Crystal & Case & Functional & Remark & BE(In 3d5/2) relative to E_vac of the surface prior to adsorption (single-line experimental calibration) [eV] \\
\hline
bare InP (110) substrate & surface In atom (bonded to 3 P, and to O of the adsorbate; 0.4 Å below the adsorbate-free surface's top heavy atom) beside intact adsorbed RuO4, coverage 0.68 per nm² & HSE06 ΔSCF on r²SCAN+rVV10 geometries & its lab check passed, but had no case like this; partly dissociated, with a bond stretched by over 18%; its calibration, in a metal, may not carry over; at best metastable, as a reacted form is lower & 449.00 \\